Simulation summary

According to HSE, Ga<sub>2</sub>MgN<sub>4</sub>Sn (No. 121) has a theoretical min. direct gap of 2.40 eV.
According to DFT-LDA, Mo2GaC MAX phase (P63/mmc) has a V/N of 12.8 Å3/atom.
At the r²SCAN level, Al<sub>7</sub>Au<sub>3</sub>Sm (No. 167) shows a G of 71 GPa and a Young's modulus of elasticity of 177 GPa.
According to HSE, Cr<sub>3</sub>GaSe<sub>8</sub>Zn<sub>2</sub> (No. 166) has a theoretical band gap E<sub>g</sub> of 1.27 eV.
At the r²SCAN level, Ti2MoAu (P4/mmm) shows a net magnetization of 0.00 Bohr magnetons per atom.
According to r²SCAN+U, BaCrF<sub>5</sub>(001) surface (No. 19) has an ionization potential (IP) of 5.86 eV.
At the HSE level, AuI<sub>4</sub>In (No. 82) shows a theoretical min. direct gap of 2.38 eV and a theoretical energy gap including spin-orbit interaction of 2.07 eV.
At the GGA-PBEsol level, CaNi<sub>5</sub> (No. 191) (remark: the magnetic order is undecided) shows a net magnetization of 0.34 Bohr magnetons per atom.
At the r²SCAN level, B<sub>2</sub>CaRh<sub>3</sub>(10-11) surface (No. 191) shows a work function Φ of 3.75 eV.
At the r²SCAN level, SrSiF6 (R-3m) shows a net magnetization of 0.00 Bohr magnetons per atom.
According to HSE, FeMgO<sub>10</sub>Ti<sub>4</sub> (No. 38) has a theoretical band gap E<sub>g</sub> of 2.04 eV.
According to r²SCAN, Fe<sub>5</sub>Mn<sub>3</sub>(131) surface (No. 65) has a work function Φ of 4.01 eV.
According to r²SCAN, AgPt<sub>5</sub>Si (No. 123) has a theoretical band gap E<sub>g</sub> of 0.00 eV.
At the r²SCAN+rVV10 level, TmMgGa (P-62m) shows a density of 6.82 g/cm3, a ΔE vs. competing phases of -35 meV/atom and a DOS at E<sub>F</sub> of 0.11 per eV per atom.
According to HSE, SrAg3F6 (Cmmm) has a theoretical min. direct gap of 1.43 eV.
According to r²SCAN+rVV10, alpha-gallium germanium telluride(0001) surface has a surface energy σ of 0.13 J/m^2.